| Crystal | Symmetry | Case | Theory | Remark | Result |
|---|---|---|---|---|---|
| H/Ge(100)-(2×1) at one H per dimer atom | - | reaction Ge-H* + Ge2H6 → Ge-GeH3* + GeH4, 1.28 nm² supercell, gas pressure 10 Pa | transition-state theory on rev-vdW-DF2//r²SCAN+rVV10 | this method missed its lab check on sticking probabilities; a lower path may exist; with estimated vibrations | log10 of the net rate per site in s⁻¹, ignoring competing reactions (150 °C) -17.9; log10 of the net rate per site in s⁻¹, ignoring competing reactions (250 °C) -14.4; log10 of the net rate per site in s⁻¹, ignoring competing reactions (350 °C) -12.0; log10 of the net rate per site in s⁻¹, ignoring competing reactions (450 °C) -10.2 |
| zinc-blende BAs | - | oxygen at an interstitial site (O_i) | DD-RSH-CAM | - | distance from the O atom to its nearest neighbour, B (charge 0) 1.37 Å |
| clean C54-TiSi2(001) | - | surface Si atom (bonded to 3 Si and 4 Ti, and to Ru of the adsorbate; 0.7 Å below the adsorbate-free surface's top heavy atom) beside intact adsorbed RuO4, at a coverage of 0.64/nm² | RPBE ΔSCF on r²SCAN+rVV10 geometries | its lab check passed, but had no case like this; the thin slab distorts; the surface is metastable, as it has a lower form; partly dissociated, with a bond stretched by over 18%; at best metastable, as a reacted form is lower; a bond of the surface opens | core-level Si 2p3/2 binding energy (from the Fermi level, calibrated to one measured line) 99.03 eV; core-level Si 2p3/2 binding-energy shift (relative to the substrate's own line) -0.05 eV |
| gas-phase dissociative ionization e⁻ + IrCp(C2Me2) → IrCp⁺ + MeC≡CMe + 2 e⁻ | - | C2Me2: 2-butyne | ωB97M-V//ωB97X-D3(BJ) | not checked against measurements | thermochemical threshold energy at 0 K 10.62 eV |
| Hf0.5Zr0.5O2:Ba (Pca2₁, 6.25% cation-site substitution, 3.12% of O sites vacant for charge balance) | - | (001)-oriented film at +2% biaxial strain, single Hf15Zr15Ba2O62 special quasirandom structure | r²SCAN+rVV10 | - | mean Born effective charge of Ba 2.83 e; mean Born effective charge of Hf 5.22 e; mean Born effective charge of Zr 5.26 e; mean Born effective charge of O -2.63 e |
| reaction [Ni(H2O)6]²⁺ + H2P2O7²⁻ ⇌ [Ni(H2P2O7)(H2O)5] + H2O in aqueous solution | - | ligand, in any protonation state: pyrophosphate | ωB97M-V/SMD//B3LYP-D4 with no outer waters | this method missed its lab check; the method's mean absolute error on like measurements is 8.1 log units | log10 of the binding constant at 25 °C 11.4; standard Gibbs energy of reaction at 25 °C -65.1 kJ/mol |
| amorphous SiO2 with 4.1 OH per nm² | - | reaction O-H* + Si2Cl6 → O-Si(SiCl3)Cl2* + HCl (first ligand exchange; SiCl3 = trichlorosilyl), 1.45 nm² cell | ωB97M-V//r²SCAN+rVV10 | not checked against measurements; one patch of a glass that a learned potential made | adsorption energy before reaction (negative if bound) -0.84 eV; reaction energy (from the separated reactants to the separated products) -0.65 eV; reaction energy (from the separated reactants to the separated products, at the best site found) -0.73 eV; reaction energy (from the separated reactants to the adsorbed products, before desorption) -0.98 eV; desorption energy of the gaseous product 0.32 eV |
| amorphous indium gallium zinc oxide with an atomic ratio of In:Ga:Zn = 3:1:2 | - | O atom (bonded to 2 In and 1 Ga at 1.82 to 2.13 Å), pristine, quenched model 3 | r2SCAN | such values missed their lab check; a learned potential made the glass | quadrupole coupling C_Q of ¹⁷O 4.68 MHz; field-gradient asymmetry η 0.48 |
| reaction BH(NH2)(g) + e⁻ → B(NH2)⁺(g) + H⁻(g) + e⁻ | - | - | PBE0-D3(BJ)//ωB97X-D3(BJ) | not checked against measurements | thermochemical threshold energy at 0 K 11.34 eV |
| amorphous InGaZnO4 of low density (5.24 g/cm³) | - | O atom (bonded to 1 In, 1 Ga and 2 Zn at 1.90 to 2.19 Å), defect-free, quenched sample 5 | r²SCAN with semicore states | such values missed their lab check; a learned potential made the glass; the sign means little, as η is near 1 | quadrupole coupling C_Q of ¹⁷O -3.08 MHz |
| 2-atom Cu nanocluster on NH2- and H-functionalized Si(100)-(2×1) (one of each per dimer, all NH2 along one edge of the row) | - | unreacted with the surface | r²SCAN+rVV10 | this method missed its lab check; may include a change of the surface itself; an atom lies within the surface; a much lower form may have been missed; rests on an intact structure that is metastable against reacting with the surface; the heaped form may be barely stable, or a saddle | energy of the heaped or upright form less the flat-lying form 1.34 eV |
| amorphous indium gallium oxide with an atomic In:Ga ratio of 1:2 | - | O atom (bonded to 2 In and 1 Ga; 3.90 Å from the defect) at interstitial H (charge -1; as a hydroxyl; nearest metals In at 2.6 Å, In at 2.8 Å, Ga at 2.9 Å, Ga at 3.0 Å and Ga at 3.4 Å) | r2SCAN | such values missed their lab check; a learned potential made the glass; metals trap two of the electrons, and in HSE06 such forms are almost never as stable as charge +1 | quadrupole coupling C_Q of ¹⁷O 5.66 MHz; field-gradient asymmetry η 0.35 |
| hydroxylated monoclinic ZrO2(-111), with 4.5 bridging OH per nm² | - | reaction O-H* + HfCp(NMe2)3 → O-Hf(NMe2)3* + CpH (HfCp(NMe2)3 = (cyclopentadienyl)tris(dimethylamido)hafnium), 1.33 nm² cell | r²SCAN+rVV10 | not checked against measurements; other bonds change too | reaction energy (from the separated reactants to the adsorbed products) -2.91 eV; reaction energy (from the separated reactants to the separated products) -2.33 eV; desorption energy of the gaseous product 0.58 eV |
| amorphous indium gallium oxide with an atomic In:Ga ratio of 1:1 | - | O atom (bonded to 3 Ga; 2.90 Å from the defect) at an O vacancy (charge 0; the missing O was bonded to 1 In and 2 Ga; nearest metals Ga at 1.7 Å, Ga at 1.7 Å, In at 2.5 Å, In at 2.9 Å and Ga at 3.2 Å) | LAK on r²SCAN geometries | such values missed their lab check; a learned potential made the glass | quadrupole coupling C_Q of ¹⁷O 5.43 MHz |
| a free-standing (110) film of 8 cation layers cut from polar orthorhombic (Pca21) Hf0.5Zr0.5O2 | - | polar axis c, Hf and Zr in alternate planes, with 3 HCl taken up on each face per 37 Å² cell | one-shot HSE06 on r²SCAN+rVV10 orbitals and geometries | this method missed its lab check; sensitive to the arrangement of H; the k-mesh can miss a band edge | ionisation energy (from the bulk band edge, mean of both faces) 9.43 eV |
| aqueous cleavage of the Si-O bond of Si(OH)2-O in the ring Si(OH)2O(Si(OH)2O)3 (a cluster model of SiO2) by water | - | pure water, 3 explicit water molecules added, via the associative pathway | ωB97M-V/C-PCM//B3LYP-D4 | this method missed its lab check; in ωB97M-V/SMD it lies below a neighboring minimum, so is no barrier from that side | Gibbs energy of the second transition state relative to the separated reactants (H transfer, 25 °C) 73.8 kJ/mol; Gibbs energy of the fourth transition state relative to the separated reactants (Si-O breaks, 25 °C) 62.8 kJ/mol |
| AlSb | F-43m | perfect dislocation with an angle of 60° between Burgers vector and line direction, Burgers vector 1/2⟨110⟩, line along ⟨110⟩, glide plane (111), core structure: glide set, with a 5/7 ring and a single period, dipole array with cores 21 Å apart | HSE06 on r²SCAN geometries | this method missed its lab check | highest filled level above the bulk valence band (over both cores, with a bulk gap of 1.79 eV) 0.24 eV; lowest empty level above the bulk valence band (over both cores, with a bulk gap of 1.79 eV) 1.22 eV |
| rupture of the Si–Si bond in SiH2(SiH3)-SiH3 (a cluster representing silicon) by hydrolysis in aqueous medium with NH3 as promoter | - | explicit solvation by 3 further H2O, 1 mol dm⁻³ etchant, by an associative mechanism | DLPNO-CCSD(T)/CBS//B3LYP-D4 plus ωB97M-V/SMD solvation | this method missed its lab check | Gibbs energy of the product complex relative to the separated reactants (25 °C) -30.9 kJ/mol |
| rutile TiO2 with 1 Mg for Ti and 1 O vacancy in 8 formula units | - | lowest arrangement found, (110) film at -2% biaxial strain, space group Cm, the ideal rutile cell's axes a ≤ b | LDA | the same calculation in PBEsol on the r2SCAN+rVV10 structure missed its lab check; for one orientation of the dopants | optical permittivity along a 6.00; optical permittivity along b 6.00; optical permittivity along c 6.74 |
| HfCl4/GaSb(110) adsorption system with a bare substrate | - | molecular adsorption, coverage 0.63 nm⁻² | r²SCAN+rVV10 | - | deformation energy of the surface 0.12 eV; deformation energy of the adsorbate 0.57 eV; interaction energy of the deformed adsorbate and surface -1.68 eV; nonlocal dispersion term of the adsorption energy -0.45 eV; zero-point energy change on adsorption 0.01 eV; highest harmonic wavenumber of the adsorbate 386 cm-1 |
| the reaction CH3OH* → CH3* + OH* on Co/Si-terminated CoSi(100) | - | - | RPBE//rev-vdW-DF2 | not checked against measurements | reaction energy (each species adsorbed separately) -0.97 eV |
| an extra Ta atom in amorphous Ta36Si14N50 | - | relaxed from the largest voids, mean over sites | PBEsol on r²SCAN geometries | not checked against measurements; a learned potential made the glass; the glass settled further at some sites | solution energy (against bulk Ta) -0.87 eV |
| P2 adsorbed on Si-terminated PtSi(011) (axes b < a < c) | - | - | RPBE//rev-vdW-DF2 | the same calculation in rev-vdW-DF2 missed its lab check | formation energy (against PH3(g) and H2(g)) -0.44 eV |
| polar orthorhombic (Pca21) ZrO2 with Sc on 6.25% of the cation sites and compensating vacancies on 1.56% of the O sites | - | (001) film at +2% biaxial strain, one quasi-random Zr30Sc2O63 cell, uniform polarization reversal with oxygen crossing the cation planes, through Pbcm | r²SCAN+rVV10 | - | volume per cation site (at the transition state) 33.80 Å³; calculated band gap (at the transition state) 3.42 eV |
| MgO | Fm-3m | substitutional cobalt impurity at the magnesium site (Co_Mg), charge-neutral, N↑ − N↓ = 3 | r²SCAN + T-matrix and Boltzmann transport | this method missed its lab check; leaves out scattering by the defect's spin or reorientation | lattice thermal conductivity at 300 K (1e17 defects/cm³) 53.8 W/(m K); lattice thermal conductivity at 300 K (1e18 defects/cm³) 53.6 W/(m K); lattice thermal conductivity at 300 K (1e19 defects/cm³) 52.4 W/(m K); lattice thermal conductivity at 300 K (1e20 defects/cm³) 45.6 W/(m K); lattice thermal conductivity at 300 K (1e21 defects/cm³) 28.4 W/(m K) |
| SiCl4 on InP(100)(2×2) terminated by P dimers carrying one H per dimer | - | molecular adsorption, coverage 0.72 nm⁻² | ωB97M-V//r²SCAN+rVV10 | not checked against measurements; at best metastable, as a reacted form is lower in r2SCAN+rVV10 | adsorption energy (negative if bound) -0.59 eV |
| WC | P-6m2 | random distribution of O on the C sublattice, 5.9 defects per 100 lattice sites, i.e. 12% of the C sublattice | PBEsol | - | typical distance from O to the nearest O 2.87 Å; typical distance from O to the nearest C 2.82 Å; typical distance from O to the nearest W 2.20 Å; typical distance from C to the nearest C 2.83 Å; typical distance from C to the nearest W 2.17 Å; typical distance from W to the nearest W 2.81 Å |
| hydrogenated a-SiC containing 42 atom % H (Si40C44H60 supercell) | - | reaction Si-Si + H2 → Si-H + H-Si of one molecule with one Si-Si bond, at one 2.49 Å bond picked for a low product, with the attacked Si bonded to 3 C and 1 Si, and the leaving Si to 1 H, 2 C and 1 Si at angles of 96°, 107° and 119° to the bond, with the molecule beside it, before it reacts | r²SCAN+rVV10 | the glass is a bond-switching model | distance from the attacked Si to the leaving Si 2.49 Å; distance from the attacked Si to the molecule's attacking H 2.09 Å; distance from the molecule's attacking H to the transferred H 0.75 Å; distance from the leaving Si to the transferred H 2.60 Å |
| NiTiAs | Pnma | crystal structure from r2SCAN, cell edges b, a, c in order of increasing length | PBEsol | - | product ρλ of resistivity and mean free path (constant mean free path, along a) 15.2 ×10⁻¹⁶ Ω m²; product ρλ of resistivity and mean free path (constant mean free path, along b) 29.0 ×10⁻¹⁶ Ω m²; product ρλ of resistivity and mean free path (constant mean free path, along c) 23.2 ×10⁻¹⁶ Ω m²; product ρλ of resistivity and mean free path (constant mean free path, from the conductivity's mean over directions) 20.9 ×10⁻¹⁶ Ω m² |
| WSi2 | I4/mmm | lithium interstitial migration | PBEsol on r²SCAN geometries | not checked against measurements | migration barrier (within the (001) plane) 2.26 eV; upper bound on the migration barrier (in all three dimensions) 3.11 eV |
| bare Mo(110) | - | reaction C5H7N2* + H2 → IMe + H* at a full inhibitor layer of 1,3-dimethylimidazol-2-ylidene (bound by IMe → C5H7N2* + ½ H2; 2.6 per nm²), 1.54 nm² cell | r²SCAN+rVV10 | this method missed its lab check on layers' densities and losses | reaction energy (from the separated reactants to the adsorbed products) -0.88 eV; reaction energy (from the separated reactants to the separated products) 2.07 eV; reaction energy (from the separated reactants to the separated products, with the surface annealed) 1.84 eV; desorption energy of the gaseous product 2.96 eV |
| magnesium on the Al sublattice at the Σ3 (112)[1-10] symmetric tilt grain boundary in RuAl with the CsCl structure | - | solute coverage of 1.15 nm⁻² | r²SCAN + Landauer transport | this method missed its lab check on pure metals' clean boundaries; may not be converged | specific resistance added to the clean boundary's 0.022 fΩ m²; specific resistance 0.677 fΩ m²; mean electron reflection probability 48.0 %; Landauer conductance per area 0.7086 ×10¹⁵ S/m² |